crystal & system & functional & remark & ¹¹⁵In C_Q [MHz] & quadrupole asymmetry parameter η \\
\hline
a-InGaZnO4 cooled at a rate of 3 × 10¹² K/s & In atom (bonded to 5 O and 1 H; to 6 O without the defect; 1.97 Å from the defect) at an O vacancy holding one H (charge +1; as H on metal; the missing O was bonded to 2 In and 1 Zn; nearest metals Zn at 2.1 Å, In at 2.1 Å, In at 2.1 Å, Ga at 3.0 Å and Zn at 3.5 Å) & DFT-r2SCAN & such values missed their lab check, which had only other elements; a learned potential made the glass; the sign means little, as η is near 1 & -198 & 0.98 \\